Simulation summary

a mean-field microkinetic model on rev-vdW-DF2 (worse than guessing on published processes) gives the Rh(EtCp)(COD)/purge/H2O/purge recipe for thermal ALD of Rh on Rh(211) (doses: 10 Pa for 2 s then 100 Pa for 10 s, with 5 s purges, cod: 1,5-cyclooctadiene) (remark: this model missed its lab check; every site acts as a step edge in the model; the precursor already loosens a ligand as it lands; the model has no sink for the precursor's carbon, so any that stays limits growth; no growth of Rh, with solid C favoured; that may be false, as this functional puts deposition too far uphill) a net Rh loading per cycle at T = 100 °C of 0.00 atoms/nm².